DFT results

DFT-PBEsol gives a 2D sheet of SnSSe (remark: doubtful) an E_vac − E_CBM of 5.4 eV.
DFT-PBEsol predicts that InGaAl2O6 (space group R3, rhombohedral) (under an applied pressure of 5 GPa) has a V/N of 10 Å3/atom.